Computed values

crystal	symmetry	system	functional	remark	electron affinity [eV]	experiment
(10-10) cinnabar-type mercuric selenide surface	-	6.2 Å thick layer	r2SCAN+rVV10	-	4.5	-
ZnGeN2	R3m	(11-20) surface, 9.7 Å film	HSE06+D3(BJ)	-	4.9	-
In2TeSe	-	sheet	DFT-PBE	doubtful	4.2	-
Li2SnN2	P-3m1	(11-20) surface, 4.9 Å film	DFT-PBEsol	-	3.8	-
(11-20) ordered In0.5Al0.5N surface	P3m1, No. 156	9.9 Å thick layer	HSE06@PBE	-	4.0	-
(110) chalcopyrite beryllium silicon nitride surface	I-42d, No. 122	8.6 Å thick layer	RPBE	-	3.4	-
PbAs2Se2Te2	R-3m, No. 166	free-standing 2D crystal, 1-layer slab	rVV10	-	4.6	-
SnPtS4	P2/m, No. 10	free-standing 2D crystal, 1-layer slab	r2SCAN+rVV10	-	5.0	-
thenardite (Na2SO4)	Fddd	(010) surface, 4.9 Å film	DFT-PBEsol	-	1.8	-
(11-20) Mg2PCl surface	P3m1, No. 156	5.9 Å thick layer	HSE06@PBE	-	3.5	-
(100) beta-GaAlO3 surface	-	11.7 Å thick layer	DFT-PBEsol	-	3.7	-
(010) monoclinic hafnia surface	P2_1/c, No. 14	10.4 Å thick layer	DFT-r2SCAN	-	1.5	HfO2 (phase not stated): electron affinity = 2.7 eV
(10-10) ordered Hf0.5Zr0.5C surface	R-3m, No. 166	3.8 Å thick layer	DFT-PBE	-	3.2	-
(010) ordered In0.5Ga0.5P0.25As0.75 surface	Cm, No. 8	4.1 Å thick layer	PW91	-	3.5	-
In2Si2O7 (indium disilicate)	C2/m, No. 12	(110)-oriented surface, 10.3 Å thick layer	PBE+D3(BJ)	-	5.3	-
(100) InAl2P3 surface	Imm2, No. 44	5.9 Å thick layer	DFT-r2SCAN	-	4.8	-
SnPb3Te2Se2	-	free-standing 2D crystal	DFT-PBE	doubtful	3.2	-
wurtzite GaAs	P63mc	(10-10) surface, 10.3 Å film	DFT-PBEsol	-	3.8	GaAs (F-43m): electron affinity = 4.07 eV (300 K)
(11-20) ordered AlP0.5As0.5 surface	R3m, No. 160	9.9 Å thick layer	DFT (LDA)	-	4.7	-
BaFe2PAs	I4mm	(100) surface, 3.8 Å film	revPBE	doubtful	4.2	-
(100) In3AsSb2 surface	I-4m2, No. 119	6.8 Å thick layer	DFT (LDA)	-	4.7	-
HfSe2	-	sheet	DFT-HSE06	-	4.8	-
(001) rutile magnesium fluoride surface	P4_2/mnm, No. 136	7.5 Å thick layer	DFT (LDA)	-	2.0	-
AlBN2	P3m1	(11-20) surface, 7.1 Å film	DFT-r2SCAN	-	2.5	-
(11-20) Pb4SnSe3Te2 surface	R3m, No. 160	4.5 Å thick layer	DFT-PBE	-	3.5	-
(110) Cs2PtH6 surface	Fm-3m, No. 225	12.5 Å thick layer	DFT-PBEsol	-	1.5	-
W2MoS6	-	Va_{S}^0 (next to 2 Mo and 1 W) in a sheet, 27-atom supercell	revPBE	-	4.6	-
Si2GeSn	R3m	(11-20) surface, 4.1 Å film, hydrogen-capped	DFT-PBEsol	-	3.0	-
Mo4GaS8	F-43m	(001) surface, 9.7 Å film	r2SCAN+D3(BJ)-ATM	doubtful	5.2	-
(11-20) ordered GaP0.5As0.5 surface	P3m1, No. 156	5.9 Å thick layer	DFT-PBE	-	4.5	-
(11-20) GaAlAsBi surface	R3m, No. 160	8.4 Å thick layer	PBE+D4	-	3.9	-
MoSSe	P-3m1, No. 164	free-standing 2D crystal, 1-layer slab	HSE06@PBE	doubtful	3.9	-